{"formula": "reaction W(CO)6(g) + chd(g) → W(s) + C6H6(g) + 1/2 CHCCHCHCCH(g) + 3 CO2(g)", "case": "chd: 1,3-cyclohexadiene", "xc": "r2SCAN+rVV10//rev-vdW-DF2", "remark": "this method missed its lab check, putting depositions too far uphill", "ΔE_elec of reaction [eV]": -0.19, "Gibbs free energy of reaction at 200 °C and 1 bar partial pressure of each gas [eV]": -1.61, "Gibbs free energy of reaction at 300 °C and 1 bar partial pressure of each gas [eV]": -1.89, "Gibbs free energy of reaction at 400 °C and 1 bar partial pressure of each gas [eV]": -2.18}
{"formula": "reaction Ru(Me-amd)2(CO)2(g) + 17/2 O2(g) → Ru(s) + 6 CO2(g) + 4 HCN(g) + 7 H2O(g)", "case": "Me-amd: N,N'-dimethylacetamidinate", "xc": "optB88-vdW//rev-vdW-DF2", "remark": "this method missed its lab check, putting depositions too far uphill", "ΔE_elec of reaction [eV]": -29.60, "Gibbs free energy of reaction at 200 °C and 1 bar partial pressure of each gas [eV]": -34.87, "Gibbs free energy of reaction at 300 °C and 1 bar partial pressure of each gas [eV]": -35.91, "Gibbs free energy of reaction at 400 °C and 1 bar partial pressure of each gas [eV]": -36.95}